Computed values

free-standing (001) slab of polar orthorhombic (Pca21) ZrO₂ with 6 cation layers, polar axis along c, 1×2 supercell (53 Å²) with 2 OH⁻ adsorbed on the positive surface and 2 H⁺ on the negative, 1 Si substituting for Zr in the negative surface's outermost cation layer by r2SCAN+rVV10 (remark: not checked against measurements) → mean effective co-ordination number of silicon 4.0, average Si bond length 1.638 Å, mean Si Bader charge 3.21 e, avg. bond-vector change (far from dopants) 0.01 Å
isolated slab with 6 metal-atom layers built from bulk P21/c HfO₂ in the (001) orientation, 2×1 cell, bare, doped with 1 Si for Hf per 53 Å² cell, dopants in the outermost cation layer by r2SCAN+rVV10 (remark: not checked against measurements; includes a lasting rearrangement of the host) → mean effective co-ordination number of silicon 3.9, average Si bond length 1.647 Å, mean Si Bader charge 3.19 e, avg. bond-vector change (far from dopants) 0.02 Å